Calculated properties

## Rh-Pt-Cu-Al compound Rh$_2$PtCuAl$_8$ (C222, #21), Cu$_{\mathrm{Pt}}^{0}$ defect, 48-atom cell
r2SCAN results
mean outward shift of the defect site's first shell of neighbours: -0.033 Å
largest shift of a host atom: 0.097 Å

## palladium nickel silicide PdNiSi$_2$ (P2$_1$/m, #11)
SevenNet-0 (machine-learned potential) results
volume: 14 Å³ per atom

## (0 0 1)-oriented magnesium orthosilicate surface (Fddd, #70), 10.8 Å film
PBEsol results
surface energy: 1.2 J/m²

## ruthenium cobalt aluminum silicide RuCo$_4$AlSi$_4$ (Amm2, #38)
PET-OMat-S (machine-learned potential) results
volume: 11 Å³ per atom

## Ir4Si5 (P21/m), Sb substituting for Ir (next to 3 Ir and 7 Si), 1 in 16
HSE06 results
remark: doubtful: it includes the strain energy of another functional's geometry
substitution energy: 5.5 eV

## corundum-type indium oxide, Au$_{\mathrm{In}}$ defect, 1 in 12
HSE06 results
lattice constant a: 5.497 Å
lattice constant c: 14.58 Å
mean distance from the doped site to its 6 nearest neighbours: 2.211 Å
change in volume per atom: 0.247 %

## La-Au-Zn-Al compound LaAu$_2$ZnAl (I$\bar{4}$m2, #119)
MS-PBEl results
remark: doubtful: it includes the strain energy of another functional's geometry
energy of formation: -0.7 eV per atom

## SrBiBS4 (C2/m), (110) surface, 11.2 Å film
TASK results
calculated band gap: 2.8 eV